First-principles data

At the HSE06 level, the Ni<sub>In</sub> defect in bixbyite In<sub>2</sub>O<sub>3</sub> (charge 0, spin 1/2, on the In site with 6 O at a mean 2.18 Å, about Ci symmetry, nucleus: In with 6 O at 2.13 to 2.24 Å, 3.27 Å from the atom with the most spin, mean of 2 alike) (remark: the isotropic part lacks core polarization) shows an isotropic ¹¹⁵In hyperfine coupling a of 11.4 MHz and an axial ¹¹⁵In hyperfine coupling b (A∥ = a + 2b) of 0.48 MHz.
According to PBEsol on HSE06 geometries, Al on Zn's site next to N on O's site in InGaZnO4 (P2/m) (Ga and Zn ordered in rows, charge +1, spin 1/2, on the O site with 2 Ga and 2 Zn at a mean 2.03 Å, about Cs symmetry, nucleus: In with 6 O at 2.15 to 2.23 Å, 3.19 Å from the atom with the most spin) (remark: the isotropic part lacks core polarization) has an isotropic ¹¹⁵In hyperfine coupling a of -4.47 MHz and an axial ¹¹⁵In hyperfine coupling b (A∥ = a + 2b) of -0.09 MHz.